Simulation summary

According to HSE06+D3, C₄H₅N₃O₅ in P1̄ (biaxial ε_∥ = -1.5%, (001) plane) has a largest O–ligand distance in the first coordination shell of 1.228 angstrom.
According to HSE, NbInP₂O₈ in C2/m (pressurized to 9 GPa) has a largest O–ligand distance in the first coordination shell of 1.548 angstrom and a relative change in volume ΔV/V_0 of -22.47 %.
According to r²SCAN, Ti₂ZrGeO₈ in Cm (pressurized to 2.5 GPa) has a largest O–ligand distance in the first coordination shell of 2.433 angstrom and a relative change in volume ΔV/V_0 of -1.256 %.
According to r2SCAN+D3(BJ), C22H19NOSe in P1 (at 1 GPa) has a largest O–ligand distance in the first coordination shell of 1.225 angstrom.